Computed values

Q: What does SevenNet-l3i5 (machine-learned potential) give for Co2NiCu (I4/mmm)?
A: The G_Hill is 83.55 GPa, the polycrystalline Young's modulus (Hill) is 224.6 GPa, the C11 is 286.0 GPa, the C12 is 214.9 GPa, the C13 is 208.4 GPa and the C33 is 333.1 GPa.

Task: estimate the LDA result for Al4TaTi (010) (Amm2) (d_slab = 3.9 Å).
Answer: work function Φ 4.4 eV

Q: What does PBE+D3(BJ) give for a two-dimensional (2D) nanosheet of 2H-lead iodide (3-layer stack)?
A: The cleavage energy is 0.2 J m⁻².

Q: What does HSE06 give for a two-dimensional (2D) nanosheet of TiAsCl (remark: doubtful)?
A: The electron affinity χ is 4.0 eV.

Q: What does PBEsol+D3(BJ) give for diamond cubic tin (110) (d_slab = 11.7 Å, hydrogen termination)?
A: The electron affinity χ is 4.3 eV.

Q: What does PBE+D3(BJ) give for TiPtSe2Te2 (Pm)?
A: The density of states N(E) averaged over approximately EF ± 0.4 eV is 0.290 states/eV per atom.

Task: estimate the AM05 result for substitutional indium on the silicon site (In_Si) in ordered Ge1.5Si1.5N4 (R3) (1 out of 6) (remark: doubtful: it includes the strain energy of another functional's geometry).
Answer: substitution energy 4.1 eV

Task: estimate the r2SCAN+D3(BJ) result for Zr3Si (110) (P42/n) (d_slab = 7.7 Å).
Answer: work function Φ 3.4 eV

Task: estimate the r2SCAN+rVV10 result for substitutional cobalt on the iron site (Co_Fe) in rhombohedral bismuth ferrite (R3c) (1 out of 6).
Answer: M_tot per cell 1 μ_B and largest local spin magnetic moment μ_spin 3.745 μ_B

Task: estimate the PBE result for SrAl4 (I4/mmm).
Answer: lattice parameter a 4.464 Å, c-axis length 11.26 Å, ρ 2.893 g/cm3, mean nearest-neighbor separation 2.808 Å and mean interatomic distance between aluminum and its 4 nearest neighbouring atoms 2.683 Å
Measurements on SrAl4 (I4/mmm) find a = 4.45 Å (D1_3) and a density of 2.948 g/cm³ (X-ray density).

Task: estimate the rev-vdW-DF2 result for a two-dimensional (2D) nanosheet of ordered SnS0.5Se0.5 (Pmc21) (3-layer stack) (remark: doubtful).
Answer: electron affinity χ 3.9 eV

Q: What does r2SCAN give for AuTe2I (Pmma)?
A: The density of states N(E) averaged over approximately EF ± 0.4 eV is 0.156 states/eV per atom.